Simulation summary

| formula | symmetry | case | method | remark | result | experiment |
|---|---|---|---|---|---|---|
| (110)-oriented B1 CsI surface | - | 13.9 Å film | DFT (PBEsol) | - | EA 1.6 eV | CsI (Pm-3m): electron affinity = 0.1 eV |
| TaCu | R-3m | - | DFT (PBE) | doubtful: it includes the strain energy of another functional's geometry | formation energy per atom 0.3 eV per atom | - |
| MgSiAsP | I212121 | - | optB88-vdW | - | direction-averaged hole mass m$_h$ (harmonic mean) 0.285 m₀; mixing energy relative to MgSiP$_2$ and MgSiAs$_2$ in the I-42d structure 6.297 meV atom⁻¹ | - |
| SrIn$_2$S$_4$ | Cccm, #66 | - | hybrid DFT (HSE06) | - | computed bandgap energy 3.2 eV | - |